First-principles data

DFT-PBEsol run on L12 AgCu3 [Pm-3m] finished: Poisson's ratio (Voigt–Reuss–Hill average) = 0.349, polycrystalline P-wave velocity = 4.725 km s⁻¹, shear sound speed (polycrystalline) = 2.273 km s⁻¹, elastic-constant Debye temperature T_D = 325.1 K
HISS run on CrMn3P4 [Pm] finished: magnetic moment = 1.12 μ_B/atom
PET-OMat-S (machine-learned potential) run on MnFePd2Ni4 [P4/mmm] (remark: without LO-TO splitting) finished: highest Γ-point phonon frequency = 257 cm^-1
DFT-r2SCAN run on AgAl2S4 [P-42m] finished: ΔH_f = -0.88 eV per atom
DFT-PBEsol run on MgY2Zn2Cd2 [P-1] finished: average volume per atom = 21.4 Å3/atom
r2SCAN+rVV10 run on GeSb6S10 [R-3m], +1.5% biaxial strain in the (0001) plane finished: average volume per atom = 24.1 Å3/atom
DFT-PBEsol run on HfVAg [P4/nmm] finished: calculated bandgap energy = 0.00 eV
DFT-PBEsol run on Mg2CdZn2O5 [I-4m2] finished: B_0 = 127 GPa
DFT-HSE06 run on PbHg3S2Se2 [Pmm2], Aem2 order finished: mass density = 7.133 g/cm³, mean nearest-neighbor separation = 2.640 Å, unit-cell parameter a = 4.311 Å, b = 9.090 Å, unit cell dimension c = 6.125 Å
PET-OMat-S (machine-learned potential) run on Ni4CuAl3 [P4/mmm] finished: elastic constant C44 = 121.8 GPa, Poisson's ratio (Voigt–Reuss–Hill average) = 0.375, polycrystalline P-wave velocity = 5.774 km s⁻¹, shear sound speed (polycrystalline) = 2.586 km s⁻¹, elastic-constant Debye temperature T_D = 381.6 K
DFT-HSE06 run on Ru3Pt [Imm2], in the Ru3Ni lattice finished: calculated bandgap energy = 0.00 eV
MACE-MPA-0 (machine-learned potential) run on CaNi4Ga3 [R-3m] finished: frequency of the lowest Γ-point optical mode (negative values denote imaginary frequencies) = 71.58 cm^-1
rev-vdW-DF2 run on ordered InAl0.5Ga0.5Se3 [R3m], +0.75% [11-20] uniaxial strain finished: average volume per atom = 26.0 Å3/atom
DFT (LDA) run on Ti2Ir [Fd-3m] finished: DOS within ~0.4 eV of E_F = 1.274 states/eV per atom
LAK run on 2H-WTe2 [P6_3/mmc] finished: m_h* (harmonic average over directions) = 0.463 m_e, median energy of optical excitations = 3.769 eV
DFT-PBEsol run on Zr2CoPtCu2In2 [P-4m2] finished: DOS within ~0.2 eV of E_F = 0.685 states/eV per atom, spin polarisation near the Fermi level = -5.53 %, modulus of rigidity (Hill average) = 46.37 GPa, polycrystalline Young's modulus (Hill) = 126.5 GPa, elastic constant C11 = 232.2 GPa, elastic constant C12 = 87.60 GPa
optB88-vdW run on ZrRuIr2 [P4/mmm] finished: DOS within ~0.2 eV of E_F = 1.082 states/eV per atom, average v_F = 4.212 10⁵ m/s, modulus of rigidity (Hill average) = 122.2 GPa, polycrystalline Young's modulus (Hill) = 317.5 GPa, elastic constant C11 = 355.1 GPa, elastic constant C12 = 219.7 GPa
r2SCAN+D3(BJ) run on C4H6N4O3Se2 [P-1], at a pressure of 3 GPa finished: calculated E_g (direct) = 3.090 eV
PBEsol+DMFT run on MnNi6Zn [P-6m2], -2.4% [1-100] uniaxial strain finished: highest long-lived on-site d-electron moment in the paramagnetic (PM) phase = 3.430 μ_B, max. instantaneous d moment = 3.612 μ_B
DFT-r2SCAN run on MgSr [Pm-3m] finished: average volume per atom = 37.0 Å3/atom
DFT-r2SCAN run on KSn2As2 [R-3m] finished: mass density = 4.960 g/cm³, mean nearest-neighbor separation = 2.833 Å, unit-cell parameter a = 4.078 Å, unit cell dimension c = 29.73 Å, ⟨d⟩ from the K site to its 6 NNs = 3.360 Å
HSE12s run on C8H18N2Se4 [C2/m] finished: calculated bandgap energy = 2.28 eV
DFT-r2SCAN run on orthorhombic FeB4, ε_biax = +3% in the (001) plane finished: longest B–neighbour distance in the first coordination sphere = 2.153 Å, strain perpendicular to the (001) plane = -1.796 %
DFT-PBEsol run on AgCuAl2S4 [I-42m], ε_biax = +1.5% in the (001) plane finished: average volume per atom = 19.5 Å3/atom